DFT results

compound & symmetry & case & measured & method & remark & result \\
\hline
Pt3PdNi4 & P4mm & - & - & EAM (force field) & - & lowest zone-centre optic mode frequency (negative when imaginary) 50.32 cm^-1 \\
3R-GaSe & - & +1% uniaxial strain along [11-20] & unstrained GaSe (phase not stated): electron mass 1.6 m_e (along c, indirect-gap conduction band minimum) & HLE17 & - & m$_e$* 0.18 m_0 \\
MoCo$_2$Ti & I$\bar{4}$m2, tetragonal & at 10 GPa & - & DFT (r2SCAN) & - & density of electronic states g(E) within roughly 0.2 eV on either side of the Fermi level 0.906 states/eV per atom; Fermi-surface average of v$_F$ 2.816 10⁵ m/s; enthalpy relative to the I4/mmm phase 66.67 meV per atom \\
Ta$_2$Co & I4/mcm, tetragonal & -2% biaxial strain in the (110) plane & - & DFT (PBEsol) & doubtful: the average over energy may be far from the value at the Fermi level itself, and can even change the other way & density of electronic states g(E) within roughly 0.2 eV on either side of the Fermi level 0.816 states/eV per atom \\